DFT results

1. Ti₂Sn₃S₇Se₃ [P3m1], -1.5% uniaxial strain along [11-20]: rVV10 lattice constant a 3.675 Å, c-axis length 29.68 Å, crystallographic density Dx 4.409 g/cm^3, maximum distance from S to its first-shell neighbors 2.616 Å, mean lateral strain ε_lat 0.427 %
2. Be₃Cd₂Zn₂Se₇ [R3m]: r2SCAN lattice constant a 3.927 Å, c-axis length 68.87 Å, crystallographic density Dx 5.066 g/cm^3, mean nearest-neighbor separation 2.341 Å
3. Mg₅S₄Te [I-4m2]: HSE06 lattice constant a 4.137 Å, c-axis length 28.77 Å, crystallographic density Dx 2.546 g/cm^3, mean nearest-neighbor separation 2.497 Å, minimum first-shell coordination distance d_min of Te 2.731 Å, maximum distance from Te to its first-shell neighbors 2.731 Å
4. ScInN₂ [Pmmn], -1% uniaxial strain along [001]: r2SCAN lattice constant a 3.263 Å, lattice parameter b 4.614 Å, c-axis length 6.384 Å, crystallographic density Dx 6.489 g/cm^3, mean nearest-neighbor separation 2.254 Å, minimum first-shell coordination distance d_min of Sc 2.220 Å
5. ScAg₃As₂O₈ [C2/m], at 2 GPa: HSE06 lattice constant a 9.045 Å, lattice parameter b 5.726 Å, c-axis length 7.194 Å, crystallographic density Dx 5.776 g/cm^3, mean nearest-neighbor separation 1.830 Å, minimum first-shell coordination distance d_min of Sc 2.091 Å
6. In₂Ga₃As₂Sb₃ [R3m], +1% biaxial strain in the (10-10) plane: r2SCAN lattice constant a 4.319 Å, c-axis length 53.74 Å, crystallographic density Dx 5.428 g/cm^3, mean nearest-neighbor separation 2.612 Å, minimum first-shell coordination distance d_min of Sb 2.654 Å, maximum distance from Sb to its first-shell neighbors 2.855 Å
7. MgVGe [P4/nmm]: r2SCAN lattice constant a 3.827 Å, c-axis length 6.805 Å, crystallographic density Dx 4.928 g/cm^3, mean nearest-neighbor separation 2.637 Å, minimum first-shell coordination distance d_min of V 2.571 Å, maximum distance from V to its first-shell neighbors 3.006 Å
8. YAuCuSi₂ [I-4m2]: r2SCAN lattice constant a 4.074 Å, c-axis length 10.22 Å, crystallographic density Dx 7.945 g/cm^3, mean nearest-neighbor separation 2.533 Å